{"compound": "interstitial O in the near-interface region of the Al2O3/Ga-terminated GaAs(001) system", "system": "0.7 Å into the GaAs from interface 2, the lower cation-terminated (001) face of GaAs against Al2O3, bonded to 4 Al at charge 0, bonded to 2 Al at charge -2", "method": "TASK", "remark": "one site in one model; shallow levels aren't counted; the defect moves or rebonds away from this site; its depth differs with its charge", "stable charge with the Fermi level at the VBM of GaAs [e]": 0.00, "stable charge with the Fermi level at the CBM of GaAs [e]": -2}
{"compound": "interface-adjacent H interstitial in the HfO2/GaAs(110) heterostructure", "system": "0.2 Å into the GaAs from interface 2, the lower (110) face of GaAs against HfO2, bonded to 1 O at charge +1, bonded to 2 Hf at charge -1", "method": "TASK", "remark": "one site in one model; shallow levels aren't counted; its depth differs with its charge", "stable charge with the Fermi level at the VBM of GaAs [e]": 1, "stable charge with the Fermi level at the CBM of GaAs [e]": -1}